First-principles data

- tetragonal TbNiGe (#109): r²SCAN density 8.55 g/cm³, energy above competing phases 24 meV/atom, states at Fermi level 0.65 per eV per atom
- monoclinic CsKPtTe₂S (#11): r2SCAN+rVV10 density 5.45 g/cm³, cohesive energy 3.53 eV/atom
- orthorhombic CrV₂O₅ (#63): r²SCAN density 4.44 g/cm³, energy above competing phases 49 meV/atom, cohesive energy 5.93 eV/atom, states at Fermi level 0.20 per eV per atom
- rhombohedral In₂TeSe₂ (#166): r2SCAN+rVV10 density 6.29 g/cm³, energy above competing phases 49 meV/atom, cohesive energy 3.16 eV/atom, states at Fermi level 0.17 per eV per atom
- monoclinic Na₃LiBi₄O₁₂ (#11): r2SCAN+rVV10 density 6.72 g/cm³, cohesive energy 3.73 eV/atom
- cubic ordered Ba₀.₅Ca₀.₅Te (#227): r2SCAN+rVV10 density 4.82 g/cm³, energy above competing phases 25 meV/atom, cohesive energy 4.36 eV/atom
- tetragonal Na₄HgTe₂ (#123): r2SCAN+rVV10 density 4.47 g/cm³, energy above competing phases 49 meV/atom, cohesive energy 2.37 eV/atom
- tetragonal BaNb₇O₉ (#123): r²SCAN density 7.04 g/cm³, energy above competing phases -3 meV/atom, cohesive energy 6.79 eV/atom, states at Fermi level 0.21 per eV per atom
- tetragonal CaSnTe₂ (#123): r2SCAN+rVV10 density 5.35 g/cm³, energy above competing phases 10 meV/atom, cohesive energy 3.75 eV/atom
- rhombohedral V₁₇S₃₂ (#160): r²SCAN density 3.56 g/cm³, energy above competing phases 33 meV/atom, cohesive energy 4.61 eV/atom
- monoclinic CsBa₂ReO₆ (#14): r²SCAN density 6.55 g/cm³, energy above competing phases 19 meV/atom, cohesive energy 5.36 eV/atom
- cubic Hf₂Ta₆C₇ (#212): r²SCAN density 13.89 g/cm³, energy above competing phases -6 meV/atom, cohesive energy 8.42 eV/atom, states at Fermi level 0.20 per eV per atom
- hexagonal Ta₄Mo₃Te₁₄ (#190): r2SCAN+rVV10 density 8.04 g/cm³, energy above competing phases 27 meV/atom, cohesive energy 4.46 eV/atom
- monoclinic Ag₅MgBeAl₅Te₁₂ (#5): HSEsol density 5.29 g/cm³, energy above competing phases 23 meV/atom
- rhombohedral K₂₇NaLi₄Si₃₂ (#146): r2SCAN+rVV10 density 1.75 g/cm³, energy above competing phases 7 meV/atom, cohesive energy 3.08 eV/atom
- tetragonal ZnBeTe₂ (#115): r²SCAN density 5.36 g/cm³, energy above competing phases 19 meV/atom, cohesive energy 2.95 eV/atom
- rhombohedral Ca₃(AsO₄)₂ (#167): r²SCAN density 3.85 g/cm³, energy above competing phases 36 meV/atom, cohesive energy 5.13 eV/atom; vs experiment: Ca3(AsO4)2 (R3c): density = 3.6 g/cm³ (298 K)
- ThHfO4 (P2/c): r²SCAN density 9.67 g/cm³, cohesive energy 7.90 eV/atom
- GeNb2Te4 (P21/c): r2SCAN+rVV10 density 6.84 g/cm³, cohesive energy 4.46 eV/atom
- tetragonal Ti₂MoAu₂ (#139): r²SCAN density 11.83 g/cm³, energy above competing phases -4 meV/atom, cohesive energy 4.77 eV/atom, states at Fermi level 0.67 per eV per atom
- hexagonal VFeCuB₆ (#194): r²SCAN density 5.39 g/cm³, cohesive energy 5.70 eV/atom, states at Fermi level 0.327 per eV per atom
- cubic CoIrAl₂ (#225): r²SCAN density 10.04 g/cm³, energy above competing phases -19 meV/atom, cohesive energy 5.58 eV/atom, states at Fermi level 0.23 per eV per atom
- tetragonal CaYO₂ (#123): r²SCAN density 4.86 g/cm³, energy above competing phases 114 meV/atom, cohesive energy 6.08 eV/atom, states at Fermi level 0.19 per eV per atom
- hexagonal Cs₃Ga₃C₁₆ (#191): r2SCAN+rVV10 density 3.46 g/cm³, energy above competing phases 52 meV/atom, cohesive energy 6.19 eV/atom, states at Fermi level 0.30 per eV per atom
- tetragonal Ta₂CoIr₃ (#109): r²SCAN density 18.84 g/cm³, energy above competing phases -1 meV/atom, cohesive energy 7.58 eV/atom, states at Fermi level 0.42 per eV per atom
- monoclinic ZnNiSi₂O₆ (#15): r2SCAN+U density 4.50 g/cm³, energy above competing phases 40 meV/atom
- tetragonal La₂ZnO₂ (#139): r²SCAN density 5.69 g/cm³, energy above competing phases 92 meV/atom, cohesive energy 5.49 eV/atom, states at Fermi level 0.50 per eV per atom
- tetragonal Ti₃TcRh₂ (#123): r²SCAN density 8.41 g/cm³, energy above competing phases 5 meV/atom, cohesive energy 6.00 eV/atom, states at Fermi level 0.59 per eV per atom
- hexagonal CsSc₁₈As₁₂Te₉ (#189): r2SCAN+rVV10 density 4.81 g/cm³, energy above competing phases 60 meV/atom, cohesive energy 4.90 eV/atom, states at Fermi level 0.32 per eV per atom
- monoclinic In₅O₅(OH)Cl₄ (#11): optB86b-vdW density 4.63 g/cm³, energy above competing phases 32 meV/atom
- tetragonal Fe₅Sn₇ (#107): r²SCAN density 7.88 g/cm³, energy above competing phases 156 meV/atom, cohesive energy 3.69 eV/atom, states at Fermi level 0.51 per eV per atom
- cubic Hg₄Ge₂₃ (#223): r²SCAN density 6.76 g/cm³, energy above competing phases 43 meV/atom, cohesive energy 3.33 eV/atom